DFT results

trigonal Nb₂WCN₂ (P3m1) | DFT (PBE) | E_form: -0.83 eV/atom
orthorhombic Cd₃PbTe₄ (Amm2) | AM05 | E_form: -0.26 eV/atom
PbB2GeO6 (R-3) | DFT (PBEsol) | E_form: -2.01 eV/atom
Cd2HgTe3 (C2221) | DFT (PBE) | E_form: -0.36 eV/atom
hexagonal Y₅CoSn₃ (P6₃/mcm) | DFT (PBE) | E_form: -0.65 eV/atom
tetragonal SnHfO₄ (I4₁md) | DFT (r2SCAN) (remark: doubtful: it includes the strain energy of another functional's geometry) | E_form: -2.86 eV/atom
orthorhombic LaZnSn (Ima2) | WC (remark: doubtful: it includes the strain energy of another functional's geometry) | E_form: -0.57 eV/atom
orthorhombic Na₂LiTe₃ (Cmcm) | DFT (PBEsol) | E_form: -0.67 eV/atom